DFT results

## CdMg2Se3(3 1 0) surface (Cmc21, No. 36)
r2SCAN results
specific surface energy: 0.4 J/m^2